Formula & Space group & Case & Theory & Remark & Electronic DOS in a window of about ±0.2 eV centered on the Fermi energy [states/eV per atom] \\
\hline
Sn3AuBa & I4mm, No. 107 & (100) slab, 10.0 Å film & r²SCAN+SOC & doubtful & 0.287 \\